Crystal & Symmetry & Case & Theory & Remark & Result \\
\hline
(01-12) surface of InF$_3$ & - & reaction In* + F* + iPrOH(g) → In(OiPr)* + HF(g) at a top In atom (originally bonded to 6 F), surface unit cell of 1.17 nm² & r²SCAN+rVV10 & not checked against measurements & ΔE$_{rxn}$ for the ligand-uptake step -0.08 eV \\
HfO$_2$ (hafnium oxide) & Pca2$_1$, no. 29 & Ta$_\text{Hf}$–Al$_\text{Hf}$ pair, lowest-energy structure taken separately for each charge & hybrid DFT (HSE06) & not checked against measurements & relaxation volume ΔV$_{rel}$ of the +1 charge state, Fermi energy at the valence band edge -5.7 Å3; relaxation volume (charge state +1, electron reservoir at the CBM) -4.3 Å3 \\